Simulation summary

formula  system  functional  remark  result
elementary step HN(CH3)2* → N(CH3)2* + H* at the Al/Co-terminated (110) surface of CoAl  -  optB88-vdW//rev-vdW-DF2  not checked against measurements  reaction energy (each species adsorbed separately) -0.29 eV
amorphous Si2N2O surface with 1.7 NH2/nm², 3.4 OH/nm² and 3.4 NH/nm²  etch step (*NH)(*O)SiF2 + HF(g) → (*O)SiF3···*NH2 (HF adding across the Si-N back bond; once the site has reacted with 1 HF), starting coordination of the Si site: 2 F at 1.58, 1.60 Å + 1 O at 1.62 Å + 1 N at 1.68 Å, A_cell = 1.18 nm²  rev-vdW-DF2//r²SCAN+rVV10  not checked against measurements; its edge-sharing tetrahedra may be unusually reactive; one patch of a glass that a learned potential made; one site of one small amorphous model; the surface is metastable, as it has a lower form  reaction energy (from the separated reactants to the product) -0.46 eV
CH3C(CH)C(CH3)CHO* dissociation to CH3C(C)C(CH3)CHO* + H* at the (10-15) surface of ruthenium  -  rev-vdW-DF2  not checked against measurements  reaction energy (each species adsorbed separately) -0.66 eV
SiCl3CH3* → SiCl2CH3* + Cl* on the Si-terminated NbSi2(10-12) surface  -  optB88-vdW//rev-vdW-DF2  not checked against measurements  reaction energy (each species adsorbed separately) -0.85 eV
reaction OH* → H* + O* on Si-terminated tetragonal MoSi2(112) precovered with 14.5 O per nm²  supercell area of 1.24 nm²  optB88-vdW//rev-vdW-DF2  not checked against measurements; the surface itself rearranges; the layer rearranges into a lower form than its reference; the layer has a lower arrangement that the search missed; may include a further rebuilding of the surface  reaction energy (each species adsorbed separately) -0.48 eV
amorphous Si3N4 with 4.3×10¹⁴ cm⁻² NH2 and 4.3×10¹⁴ cm⁻² NH  reaction N-H* + Ru(EtCp)2 → N-Ru(EtCp)* + EtCpH (Ru(EtCp)2 = bis(ethylcyclopentadienyl)ruthenium) at a full inhibitor layer of butanoic acid (bound by nPrCOOH + NH2* → C4H7O2* + NH3; 4.3 per nm²), less one molecule per cell,, surface cell area 1.16 nm²  r²SCAN+rVV10  not checked against measurements; its edge-sharing tetrahedra may be unusually reactive; one patch of a glass that a learned potential made; the slab has a lower form  reaction energy (from the separated reactants to the adsorbed products) 2.03 eV
reaction Ti(CH3NCH2)(N(CH3)2)3* → Ti(N(CH3)2)3* + CH3NCH2* on Al-terminated γ-TiAl(110)  -  rev-vdW-DF2  this method puts whole depositions too far uphill  reaction energy (each species adsorbed separately) -0.84 eV
SiH2F* dissociation to SiHF* + H* at the (110) surface of tungsten  -  optB88-vdW//rev-vdW-DF2  not checked against measurements  reaction energy (each species adsorbed separately) -0.34 eV
amorphous SiN:H containing 20 at.% hydrogen (modeled as Si44N62H26)  reaction Si-N + H2S → Si-SH + H-N of one molecule with one Si-N bond, at one 1.79 Å bond picked for a low transition state, for a low product and as typical, with the attacked Si bonded to 1 H and 3 N, and the leaving N to 1 H and 2 Si at angles of 109° and 136° to the bond  r²SCAN on r²SCAN+rVV10 geometries  the same calculation in r2SCAN+rVV10 missed its lab check on reaction energies; the glass is a bond-switching model; includes a lasting rearrangement of the glass  reaction energy (from the free gas and the empty glass, negative if favourable) -0.71 eV
the reaction CHCCCH* → 2 CHC* on Si-terminated IrSi(011) (axes b < a < c)  -  r²SCAN+rVV10//rev-vdW-DF2  not checked against measurements  reaction energy (each species adsorbed separately) 0.32 eV
amorphous TiO2 with 4.1 OH per nm²  reaction O-H* + Ru(EtCp)2 → O-Ru(EtCp)* + EtCpH (Ru(EtCp)2 = bis(ethylcyclopentadienyl)ruthenium) at a full inhibitor layer of acetic acid (bound by AcOH + OH* → C2H3O2* + H2O; 4.1 per nm²), less one molecule per cell,, 1.46 nm² cell  HSE06-D3(BJ)//r²SCAN+rVV10  not checked against measurements; one patch of a glass that a learned potential made; the separated products may be too high  reaction energy (from the separated reactants to the separated products) 1.75 eV
Ta(HI)NI3* dissociation into TaNI3* + HI* on the nitrogen-terminated (10-11) surface of ε-TaN  -  optB88-vdW//rev-vdW-DF2  this method puts whole depositions too far uphill  reaction energy (each species adsorbed separately) -1.74 eV
surface reaction N(CH3)2(ads) + H2O(ads) → HN(CH3)2(ads) + OH(ads) on Mo(111)  -  RPBE//rev-vdW-DF2  not checked against measurements  reaction energy (each species adsorbed separately) -0.68 eV
clean Si(100) p(2×2) with asymmetric dimers  etch step CCl4(g) → CCl (on 3 Si) + 3 Cl (each on 1 Si), with the surface's Si-Si parted (CCl4 breaking its C-Cl bond), 1.18 nm² supercell  RPBE//r²SCAN+rVV10  not checked against measurements  reaction energy (from the separated reactants to the product) -4.83 eV
elementary step *RhO(Me-amd) → *Rh(Me-amd) + *O over Rh(111)  Me-amd: N,N'-dimethylacetamidinate  r²SCAN+rVV10//rev-vdW-DF2  this method puts whole depositions too far uphill; the slab's lower magnetic state isn't used  reaction energy (each species adsorbed separately) 0.16 eV
Cu(100) whose terrace holds 1.0 Br atoms per nm²  etch step *CuBr + *Br → CuBr2(g) (the Cu is an adatom, and takes Br from the terrace), 1.01 nm² supercell  rev-vdW-DF2//r²SCAN+rVV10  not checked against measurements; its electronic state is in doubt; the open-shell product is less sure  reaction energy (to the separated products) 3.38 eV; desorption energy of the gaseous product 3.29 eV